* ZnPo (F-43m), (110) surface, 6.7 Å film: optB86b-vdW calculated minimum direct energy gap 0.950 eV
* (100)-oriented Rb₂MgHF₃ surface (Immm, no. 71), film thickness 4.0 Å: GGA-PBEsol surface energy γ 0.31 J m⁻²